Computed values

K2NiF4-type SrLaCoO4 (I4mm), for T = 300 K by r2SCAN+U => lattice contribution to the thermal conductivity 7.3 W m⁻¹ K⁻¹, isotope-pure lattice thermal conductivity (LTC) 7.3 W m⁻¹ K⁻¹, lattice thermal conductivity at a crystallite size of 100 nm 4.8 W m⁻¹ K⁻¹, thermal diffusivity of the lattice 2.8 mm²/s, isochoric volumetric heat capacity 2.66 MJ/(m³ K), heat-capacity-weighted mean anharmonic linewidth relative to frequency (%) 2.3
rhombohedral cesium zirconium phosphate (R-3c), for T = 600 K by DFT (r2SCAN) => lattice thermal conductivity along the a axis 1.2 W m⁻¹ K⁻¹, κ_lat (b axis) 1.2 W m⁻¹ K⁻¹, lattice thermal conductivity along the c axis 1.4 W m⁻¹ K⁻¹
beta-strontium uranate, for T = 300 K by DFT (r2SCAN) => lattice thermal conductivity along the a axis 1.6 W m⁻¹ K⁻¹, κ_lat (b axis) 2.3 W m⁻¹ K⁻¹, lattice thermal conductivity along the c axis 2.5 W m⁻¹ K⁻¹
Y3In5O12 (Ia-3d), at 300 K by DFT (r2SCAN) => lattice contribution to the thermal conductivity 2.0 W m⁻¹ K⁻¹, isotope-pure lattice thermal conductivity (LTC) 2.0 W m⁻¹ K⁻¹, lattice thermal conductivity at a crystallite size of 100 nm 1.6 W m⁻¹ K⁻¹, thermal diffusivity of the lattice 0.82 mm²/s, isochoric volumetric heat capacity 2.43 MJ/(m³ K), heat-capacity-weighted mean anharmonic linewidth relative to frequency (%) 4.9
monoclinic Sr2SnO2S2 (C2/m), for T = 600 K by DFT (r2SCAN) => lattice contribution to the thermal conductivity 1.8 W m⁻¹ K⁻¹, isotope-pure lattice thermal conductivity (LTC) 1.9 W m⁻¹ K⁻¹, lattice thermal conductivity at a crystallite size of 100 nm 1.5 W m⁻¹ K⁻¹, thermal diffusivity of the lattice 0.92 mm²/s, isochoric volumetric heat capacity 2.00 MJ/(m³ K), heat-capacity-weighted mean anharmonic linewidth relative to frequency (%) 6.7
tetragonal Al2Te5 (I4/m), for T = 300 K by r2SCAN+rVV10 => lattice thermal conductivity along the a axis 2.7 W m⁻¹ K⁻¹, κ_lat (b axis) 2.7 W m⁻¹ K⁻¹, lattice thermal conductivity along the c axis 4.1 W m⁻¹ K⁻¹
Cs2Co3S4 (Ibam), at 300 K by DFT (r2SCAN) => lattice thermal conductivity along the a axis 2.6 W m⁻¹ K⁻¹, κ_lat (b axis) 2.5 W m⁻¹ K⁻¹, lattice thermal conductivity along the c axis 1.3 W m⁻¹ K⁻¹
tetragonal Sr2CoScPO3 (P4/nmm), for T = 300 K by DFT (r2SCAN) (remark: metallic, and in good metals electrons carry most of the heat; the lattice part leaves out scattering by electrons, so may be too high) => lattice contribution to the thermal conductivity 2.5 W m⁻¹ K⁻¹, isotope-pure lattice thermal conductivity (LTC) 2.5 W m⁻¹ K⁻¹, lattice thermal conductivity at a crystallite size of 100 nm 2.2 W m⁻¹ K⁻¹, thermal diffusivity of the lattice 1.1 mm²/s, isochoric volumetric heat capacity 2.28 MJ/(m³ K), heat-capacity-weighted mean anharmonic linewidth relative to frequency (%) 6.9
monoclinic Ca2ScSbO6 (P21/c), for T = 300 K by DFT (r2SCAN) => lattice thermal conductivity along the a axis 6.7 W m⁻¹ K⁻¹, κ_lat (b axis) 6.7 W m⁻¹ K⁻¹, lattice thermal conductivity along the c axis 7.2 W m⁻¹ K⁻¹
orthorhombic CaY2O4 (Cmcm), for T = 300 K by DFT (r2SCAN) => lattice thermal conductivity along the a axis 7.0 W m⁻¹ K⁻¹, κ_lat (b axis) 4.8 W m⁻¹ K⁻¹, lattice thermal conductivity along the c axis 4.1 W m⁻¹ K⁻¹
monoclinic Ga4SnO8 (C2/m), for T = 600 K by DFT (r2SCAN) => lattice thermal conductivity along the a axis 4.3 W m⁻¹ K⁻¹, κ_lat (b axis) 9.4 W m⁻¹ K⁻¹, lattice thermal conductivity along the c axis 5.6 W m⁻¹ K⁻¹
monoclinic Ge3AsP2 (C2/m), for T = 600 K by r2SCAN+rVV10 => lattice thermal conductivity along the a axis 3.3 W m⁻¹ K⁻¹, κ_lat (b axis) 18 W m⁻¹ K⁻¹, lattice thermal conductivity along the c axis 4.6 W m⁻¹ K⁻¹
tetragonal LiHgPO4 (P-421m), for T = 600 K by r2SCAN+rVV10 => lattice thermal conductivity along the a axis 2.8 W m⁻¹ K⁻¹, κ_lat (b axis) 2.8 W m⁻¹ K⁻¹, lattice thermal conductivity along the c axis 1.1 W m⁻¹ K⁻¹
orthorhombic CaGa2Te4 (Cccm), for T = 600 K by r2SCAN+rVV10 => lattice thermal conductivity along the a axis 1.2 W m⁻¹ K⁻¹, κ_lat (b axis) 0.57 W m⁻¹ K⁻¹, lattice thermal conductivity along the c axis 0.58 W m⁻¹ K⁻¹
tetragonal MgZn2BeO4 (I-42m), for T = 600 K by DFT (r2SCAN) => lattice thermal conductivity along the a axis 13 W m⁻¹ K⁻¹, κ_lat (b axis) 13 W m⁻¹ K⁻¹, lattice thermal conductivity along the c axis 11 W m⁻¹ K⁻¹
trigonal NaLi2Ba3H9 (P-3m1), for T = 300 K by DFT (r2SCAN) => lattice thermal conductivity along the a axis 3.7 W m⁻¹ K⁻¹, κ_lat (b axis) 3.7 W m⁻¹ K⁻¹, lattice thermal conductivity along the c axis 3.7 W m⁻¹ K⁻¹
tetragonal MnSnGeO6 (P42nm), for T = 600 K by r2SCAN+U => lattice thermal conductivity along the a axis 9.4 W m⁻¹ K⁻¹, κ_lat (b axis) 9.4 W m⁻¹ K⁻¹, lattice thermal conductivity along the c axis 12 W m⁻¹ K⁻¹
monoclinic lanthanum(III) tungstate (C2/c), for T = 300 K by DFT (r2SCAN) => lattice thermal conductivity along the a axis 1.9 W m⁻¹ K⁻¹, κ_lat (b axis) 1.7 W m⁻¹ K⁻¹, lattice thermal conductivity along the c axis 1.5 W m⁻¹ K⁻¹
Sr2BN2Cl (Pnma), at 300 K by DFT (r2SCAN) => lattice contribution to the thermal conductivity 2.2 W m⁻¹ K⁻¹, isotope-pure lattice thermal conductivity (LTC) 2.2 W m⁻¹ K⁻¹, lattice thermal conductivity at a crystallite size of 100 nm 1.8 W m⁻¹ K⁻¹, thermal diffusivity of the lattice 1.4 mm²/s, isochoric volumetric heat capacity 1.64 MJ/(m³ K), heat-capacity-weighted mean anharmonic linewidth relative to frequency (%) 2.3
monoclinic BaSr4O5 (C2/m), for T = 300 K by DFT (r2SCAN) => lattice thermal conductivity along the a axis 4.1 W m⁻¹ K⁻¹, κ_lat (b axis) 5.0 W m⁻¹ K⁻¹, lattice thermal conductivity along the c axis 3.8 W m⁻¹ K⁻¹
monoclinic Ba2Ti4O9F2 (C2/m), for T = 300 K by DFT (r2SCAN) => lattice thermal conductivity along the a axis 2.7 W m⁻¹ K⁻¹, κ_lat (b axis) 4.6 W m⁻¹ K⁻¹, lattice thermal conductivity along the c axis 2.8 W m⁻¹ K⁻¹
tetragonal Zr2TiNi4Sb4 (I-42m), for T = 600 K by DFT (r2SCAN) => lattice thermal conductivity along the a axis 4.1 W m⁻¹ K⁻¹, κ_lat (b axis) 4.1 W m⁻¹ K⁻¹, lattice thermal conductivity along the c axis 3.8 W m⁻¹ K⁻¹
monoclinic InGa2Sb3 (Cc), for T = 600 K by r2SCAN+rVV10 => lattice thermal conductivity along the a axis 6.2 W m⁻¹ K⁻¹, κ_lat (b axis) 5.6 W m⁻¹ K⁻¹, lattice thermal conductivity along the c axis 5.9 W m⁻¹ K⁻¹
3R-WS2 (R3m), at 300 K by r2SCAN+rVV10 => lattice contribution to the thermal conductivity 130 W m⁻¹ K⁻¹, isotope-pure lattice thermal conductivity (LTC) 180 W m⁻¹ K⁻¹, lattice thermal conductivity at a crystallite size of 100 nm 31 W m⁻¹ K⁻¹, thermal diffusivity of the lattice 68 mm²/s, isochoric volumetric heat capacity 1.93 MJ/(m³ K), heat-capacity-weighted mean anharmonic linewidth relative to frequency (%) 0.14 [experiment: WS2 (P63/mmc): thermal conductivity 53 W/(m K) (bilayer)]